| Compound | Case | Method | Remark | Result |
|---|---|---|---|---|
| N2H4 + F → NH2NH + HF reaction with all species adsorbed on Ir(211) | - | r2SCAN+rVV10//rev-vdW-DF2 | not checked against measurements | energy of reaction with all species adsorbed separately 0.41 eV |
| cyclo[CCHCHCHCH](ads) → CHCHCHCHC(ads) on Ni(111) | - | r2SCAN+rVV10//rev-vdW-DF2 | not checked against measurements | energy of reaction with all species adsorbed separately -0.37 eV |
| the reaction Rh(CH2CHCH2)3* → Rh(CH2CHCH2)2* + CH2CHCH2* on Si-terminated MnP-type RhSi(011) (axes b < a < c) | - | RPBE//rev-vdW-DF2 | this method puts whole depositions too far uphill | energy of reaction with all species adsorbed separately -1.60 eV |
| surface reaction SiHI2* → SiHI* + I* on the Si-terminated IrSi(011) surface (axes b < a < c) | - | rev-vdW-DF2 | not checked against measurements | energy of reaction with all species adsorbed separately -0.45 eV |
| TiN(100) (clean surface) | reaction MoCl5 → MoCl4* + Cl* at a full inhibitor layer of acetic acid (bound by AcOH → C2H3O2* + ½ H2; 5.6 per nm²), lateral cell area: 1.78 nm² | optB88-vdW//r2SCAN+rVV10 | not checked against measurements; a product has no bond to the surface, and might desorb; its electronic state is in doubt | reaction energy from the separated reactants to the adsorbed products 0.16 eV |
| cleavage of adsorbed SiH2OCH(CH2N(CH3)2)(CH3) into surface-bound 1-dimethylamino-2-propoxide and SiH2 fragments on Ni/Si-terminated NiSi(111) | dmap: 1-dimethylamino-2-propoxide | RPBE//rev-vdW-DF2 | not checked against measurements | energy of reaction with all species adsorbed separately -0.74 eV |
| reaction Rh(CH2CHCHCH2)(Cp)* → Rh(CH2CHCCH2)(Cp)* + H* on Rh(111) | - | optB88-vdW//rev-vdW-DF2 | this method puts whole depositions too far uphill | energy of reaction with all species adsorbed separately -0.59 eV |
| reaction MoO(PhEt)* → Mo(PhEt)* + O* on Mo(321) | PhEt: ethylbenzene | optB88-vdW//rev-vdW-DF2 | this method puts whole depositions too far uphill | energy of reaction with all species adsorbed separately 0.12 eV |
| the reaction cyclo[C(CHC)CH(O)CHCCHCH]* → cyclo[C(CHC)CH(O)CHCCCH]* + H* on Ru(10-11) | - | RPBE//rev-vdW-DF2 | not checked against measurements | energy of reaction with all species adsorbed separately 0.04 eV |
| dissociation of adsorbed cyclo[C(CH2CH3)(SiCl2)CHCHCHCH] into adsorbed EtCp and SiCl2 on the Ni-terminated δ-Ni2Si(100) surface (lattice parameters b < a < c) | - | r2SCAN+rVV10//rev-vdW-DF2 | not checked against measurements | energy of reaction with all species adsorbed separately -0.22 eV |
| *AlH(CH3) → *Al(CH3) + *H on the Al/Ir-terminated IrAl(110) facet | - | RPBE//rev-vdW-DF2 | this method puts whole depositions too far uphill; a bond is so stretched that an adsorbate may be little more than its pieces | energy of reaction with all species adsorbed separately -0.07 eV |
| amorphous Ta2O5 with 4.7 OH/nm² | reaction MoCl5 → MoCl4* + Cl* at a full inhibitor layer of acetic acid (bound by AcOH + OH* → C2H3O2* + H2O; 3.9 per nm²), less one molecule per cell,, lateral cell area: 1.27 nm² | HSE06-D3(BJ)//r2SCAN+rVV10 | not checked against measurements; in the adsorbed product the ligand only bridges to the surface; one patch of a glass that a learned potential made; the slab has a lower form | reaction energy from the separated reactants to the adsorbed products -1.35 eV |
| bare Cu(111) | reaction [CH3O3S]* + HfCp(NMe2)3 → NMe2* + [CH3O3S]Hf(C5H5)(NMe2)2* (HfCp(NMe2)3 = (cyclopentadienyl)tris(dimethylamido)hafnium) at a full inhibitor layer of methanesulfonic acid (bound by MeSO3H → CH3SO3* + ½ H2; 5.4 per nm²), less one molecule per cell,, 1.48 nm² cell | r2SCAN+rVV10 | not checked against measurements; the reference layer relaxed to a lower form | reaction energy from the separated reactants to the adsorbed products -0.63 eV |
| scission of chemisorbed CH3CH2CH into adsorbed CH3CH2C and adsorbed H on CsCl-type RuSi(110) with Ru/Si termination | - | RPBE//rev-vdW-DF2 | not checked against measurements | energy of reaction with all species adsorbed separately -0.04 eV |
| breakdown of CCCCC already adsorbed on Al/Co-terminated CoAl(110) into CCC* and C2* | - | optB88-vdW//rev-vdW-DF2 | not checked against measurements; the program warned about an electronic state | energy of reaction with all species adsorbed separately 0.07 eV |
| Ta(110) with a terrace Cl density of 3.3 per nm² | etch step *TaCl4 + *Cl → TaCl5(g) (the Ta is an adatom, and takes Cl from the terrace), lateral cell area of 1.23 nm² | rev-vdW-DF2//r2SCAN+rVV10 | not checked against measurements | net reaction energy after product desorption 5.16 eV |